First-principles data

Formula  Symmetry  Case  Theory  Remark  Result  lab value
orthorhombic Mg$_2$SiO$_4$  Cmc2$_1$, No. 36  substitutional Al impurity at the Mg site, 4a site at x = 0, y = 0.36, z = 0.17, growth conditions giving the lowest defect formation energy  r2SCAN with HSE06 band edges  further charges may be stable  formation energy with Fermi level at valence band top (charge +1) -3.50 eV; formation energy with Fermi level at valence band top (charge -1) 8.25 eV  -
karrooite (MgTi$_2$O$_5$)  -  geometry: r2SCAN  G0W0@HSE06  -  calculated least direct gap 5.23 eV  band gap = 3.4 eV (pseudobrookite)
orthorhombic Rh$_2$S$_3$(100)/pyrite-type PtAs$_2$(100) interface  -  -  r2SCAN+rVV10 with HSE06 band edges  -  valence offset (film less substrate) -0.03 eV; conduction offset (film less substrate) 0.47 eV  -
orthorhombic YbIrGe  Pnma, No. 62  -  r2SCAN meta-GGA  -  field gradient Vzz (Ir) -8.57 ×10²¹ V/m²; field gradient's asymmetry (Ir) 0.86; quadrupole coupling size (Ir) 169 MHz; highest NQR line (Ir) 94.3 MHz  -
CaAu2Al5  Immm  -  r2SCAN meta-GGA  -  field gradient Vzz (Au) -5.80 ×10²¹ V/m²; field gradient's asymmetry (Au) 0.69  -
KAgZnCl5  C2/c  -  r2SCAN+rVV10 shifted to the HSE06 gap  -  direct absorption at 589 nm 11 per μm  -
tetragonal Li$_2$MnSnO$_4$  I$\bar{4}$m2, No. 119  -  r2SCAN meta-GGA  -  Neel temperature 93 K; mean field temperature 220 K; Curie Weiss temperature -216 K; magnon bandwidth 23 meV; fastest magnon speed 10 km/s  -
orthorhombic Zr$_2$IrPt$_5$  Pbam, No. 55  193Ir Mössbauer parameters  r2SCAN meta-GGA  -  quadrupole splitting (Ir) -0.85 mm/s; field gradient Vzz (Ir) -5.41 ×10²¹ V/m²; field gradient's asymmetry (Ir) 0.38  -
W2RhIr  Pmmm  -  r2SCAN meta-GGA  -  quadrupole coupling size (Ir) 131 MHz; highest NQR line (Ir) 67.3 MHz  -
Gd2S3-type Y$_2$O$_3$  -  substitutional S impurity at the O site, Wyckoff 4c, x = 0.03, y = 0.25, z = 0.39, in the chemical potential limit that most favors the defect  r2SCAN with HSE06 band edges  further charges may be stable  formation energy with Fermi level at valence band top (charge +2) 0.18 eV  -
Ba12Pt5Au  C2/m  197Au Mössbauer spectrum  r2SCAN+rVV10  -  quadrupole splitting (Au) -0.02 mm/s  -
tetragonal ScFeGa$_5$  P4/mmm, No. 123  -  r2SCAN meta-GGA  -  Neel temperature 884 K; Curie Weiss temperature -447 K; fastest magnon speed 170 km/s  -
monoclinic SrIrGa  C2/m, No. 12  -  r2SCAN meta-GGA  -  quadrupole coupling size (Ir) 51.5 MHz; highest NQR line (Ir) 26.2 MHz  -
rhombohedral ordered GeTe$_{0.5}$Se$_{0.5}$  R$\bar{3}$m, No. 166  -  HSE06 + SOC  -  undoped conductivity over relaxation time (300 K) 0.00038 ×10¹⁸ per Ω m s; undoped conductivity over relaxation time (600 K) 0.11 ×10¹⁸ per Ω m s; undoped conductivity over relaxation time (900 K) 1.1 ×10¹⁸ per Ω m s  -
monoclinic As$_2$Se$_2$S  C2/m, No. 12  -  r2SCAN+rVV10  -  vibrational free energy (200 K) 0.0 meV/atom  -
trigonal PdInIrO$_6$  P$\bar{3}$1c, No. 163  -  r2SCAN meta-GGA  -  slowest magnon speed 0.95 km/s  -
Y6Pt2AsSe3  C2/m  -  r2SCAN meta-GGA  -  energy above hull 43 meV/atom; cohesive energy 5.64 eV/atom; states at Fermi level 0.25 per eV per atom; unenhanced Sommerfeld coefficient 7.2 mJ/(mol K²); density 6.95 g/cm³; formation energy with spin-orbit coupling -1.753 eV/atom  -
orthorhombic LiB$_6$C  Amm2, No. 38  valence-band holes  HSE06 + SOC  -  highest power factor over relaxation time (with a coefficient of at least 100 microvolt per K, 300 K) 2.9 ×10¹⁰ W/(m K² s)  -
Fe2NiZn  P4mm  -  r2SCAN + SOC  -  magnetic anisotropy constant 0.32 MJ/m³; magnetic anisotropy energy 0.047 meV per magnetic atom; magnetic anisotropy field 0.54 T; magnetic hardness parameter 0.43; bound on the energy product 405 kJ/m³  -
Y3Au2 on InAlAs2(001)  -  -  r2SCAN with HSE06 band edges  this method failed its lab check  electron barrier 0.17 eV  -
tetragonal CaMgAu  P4/nmm, No. 129  -  r2SCAN meta-GGA  -  field gradient Vzz (Au) -4.75 ×10²¹ V/m²  -
CaCo2P2  I4/mmm  -  r2SCAN + SOC  -  magnetic anisotropy constant -0.46 MJ/m³; magnetic anisotropy energy -0.10 meV per magnetic atom  -
monoclinic FePS  P2$_1$/c, No. 14  -  HSE06 + SOC  -  undoped conductivity over relaxation time (600 K) 8.1e-05 ×10¹⁸ per Ω m s; undoped conductivity over relaxation time (900 K) 0.0066 ×10¹⁸ per Ω m s  -
orthorhombic EuAuGe  Imm2, No. 44  197Au Mössbauer parameters  r2SCAN meta-GGA  -  quadrupole splitting (Au) 4.14 mm/s; field gradient Vzz (Au) 38.9 ×10²¹ V/m²; field gradient's asymmetry (Au) 0.12  -
hexagonal La$_6$AuAl$_2$  P$\bar{6}$2m, No. 189  197Au Mössbauer parameters  r2SCAN meta-GGA  -  quadrupole splitting (Au) 3.20 mm/s; field gradient Vzz (Au) 30.1 ×10²¹ V/m²; field gradient's asymmetry (Au) 0.03  -
Pd3Pt  I4/mmm  -  r2SCAN + SOC  -  orbital moments (spins along c, Pt) 0.183 μB; orbital moments (spins along [110], Pt) 0.238 μB  -
tetragonal RbBrCl  I4/mmm, No. 139  -  r2SCAN+rVV10 shifted to the HSE06 gap  -  Abbe number 7.2  -
monoclinic AgPSe$_3$  C2/m, No. 12  valence-band holes  HSE06 + SOC  -  Seebeck coefficient at 600 K (doping 1e+18 per cm³) 718 μV/K; Seebeck coefficient at 600 K (doping 1e+19 per cm³) 520 μV/K; Seebeck coefficient at 600 K (doping 1e+20 per cm³) 323 μV/K; Seebeck coefficient at 600 K (doping 1e+21 per cm³) 138 μV/K  -
tetragonal La$_2$FeCuC  P4/mmm, No. 123  -  r2SCAN + SOC  -  magnetic anisotropy constant -0.25 MJ/m³; magnetic anisotropy energy -0.17 meV per magnetic atom  -
rhombohedral Ba$_2$MgB$_6$O$_{12}$  R$\bar{3}$, No. 148  Mg-on-Ba antisite, Δμ at the growth limit of lowest defect ΔH$_f$  r2SCAN with HSE06 band edges  -  formation energy with Fermi level at valence band top (charge +1) 0.75 eV  -
tetragonal CaRuPtGe$_2$  I$\bar{4}$m2, No. 119  -  r2SCAN meta-GGA  -  field gradient Vzz (Ru) -2.60 ×10²¹ V/m²  -
cubic SmN  Fm$\bar{3}$m, No. 225  -  r2SCAN meta-GGA  -  formation energy -1.74 eV/atom  formation enthalpy = -330 kJ/mol (rock salt)